{"compound": "Rh5HfY4", "space_group": "#123", "method": "r²SCAN", "cell volume per atom [Å³/atom]": 19.4}
{"compound": "C14H19BrO4", "space_group": "#4", "method": "r2SCAN+rVV10", "ΔE(VB1–VB2) [eV]": 0.00}
{"compound": "Sr11Os4O24", "space_group": "C2/c", "method": "HSE06", "largest magnitude of the magnetisation integrated over one Os-centred atomic sphere [μB]": 0.88}
{"compound": "C8H10Cl2O4Pb2", "space_group": "#14", "method": "r2SCAN+rVV10", "conduction-band effective mass along b [m_e]": 1.1, "electron effective mass along the c axis [m_e]": 1.3}
{"compound": "TiMgBaF7", "space_group": "#14", "method": "r2SCAN+U", "ratio of bulk to shear moduli (K/G)": 2.09, "P-wave velocity VP [km s⁻¹]": 4.84, "S-wave velocity VS [km s⁻¹]": 2.62, "Debye sound velocity vD [km s⁻¹]": 2.92, "characteristic Debye temperature Θ [K]": 367, "amorphous limit of the lattice thermal conductivity [W/mK]": 1.0}
{"compound": "RbYMnWO6", "space_group": "P21", "method": "r2SCAN+U", "average electron effective mass [m_e]": 7.10}
{"compound": "HgAg2SiTeS3", "space_group": "#8", "method": "r2SCAN+rVV10", "ratio of bulk to shear moduli (K/G)": 3.26, "P-wave velocity VP [km s⁻¹]": 3.49, "S-wave velocity VS [km s⁻¹]": 1.63, "Debye sound velocity vD [km s⁻¹]": 1.83, "characteristic Debye temperature Θ [K]": 190, "amorphous limit of the lattice thermal conductivity [W/mK]": 0.45}
{"compound": "TiO", "space_group": "#1", "method": "r2SCAN+U", "nearest-neighbour Ti–O distance [Å]": 2.02}
{"compound": "Sn5Nb6Er", "space_group": "#166", "method": "r²SCAN", "real permittivity ε′ at 633 nm": 4.1, "imaginary part of the relative permittivity at 633 nm": 20}
{"compound": "Rh3Co3V2", "space_group": "#47", "method": "r²SCAN", "average QTAIM atomic volume of V [Å³]": 9.2, "average QTAIM atomic volume of Co [Å³]": 11.4, "average QTAIM atomic volume of Rh [Å³]": 15.7}
{"compound": "SnPbPoSe", "space_group": "#160", "method": "r2SCAN+rVV10", "cell volume per atom [Å³/atom]": 31.5}
{"compound": "Ni2YCe2Si2", "space_group": "#166", "method": "r²SCAN", "5d-projected local density of states at the Fermi level per eV per cerium atom": 0.32, "4f-projected local density of states at the Fermi level per eV per cerium atom": 1.46, "4d-projected local density of states at the Fermi level per eV per yttrium atom": 0.47, "3d-projected local density of states at the Fermi level per eV per nickel atom": 0.24, "3p-projected local density of states at the Fermi level per eV per silicon atom": 0.15}